Simulation summary

[HSE06+D3] Te₂AsPI₂ in Pm, No. 6: computed band gap = 1.22 eV
[DD-r2SCANH] Ag₂GeMoN₄ in I-4, No. 82: computed band gap = 1.73 eV
[DD-r2SCANH] Sc₂AlN₃ in C2/m, No. 12, [010]–[100] shear strain: +0.75%: computed band gap = 1.52 eV
[HSE03] LaCu₂P₂ in P-3m1, No. 164: computed band gap = 0.00 eV
[DFT-HSE06] Pt₂B in P6₃/mmc, No. 194, [0001]–[11-20] shear strain: +1.12%: computed band gap = 0.00 eV
[AM05] Ga₃AlPAs₃ in Pmm2, No. 25: computed band gap = 1.04 eV
[DFT-r2SCAN] ZrPtNi4 in F-43m, at 7.5 GPa: computed band gap = 0.00 eV
[DFT-HSE06] YZrCu₂ in Amm2, No. 38: computed band gap = 0.00 eV
[DFT-PBEsol] Ba₃GeSn₂O₉ in P-3m1, No. 164: computed band gap = 0.38 eV
[DFT-r2SCAN] B₂CTe in I-42d, No. 122: computed band gap = 0.45 eV
[DFT-r2SCAN] CoSi in Pnma, No. 62, uniaxially strained by +1% along [010], zero transverse strain: computed band gap = 0.00 eV
[DFT-HSE06] Mg₃Ta₂NbPt₆ in Cmmm, No. 65: computed band gap = 0.00 eV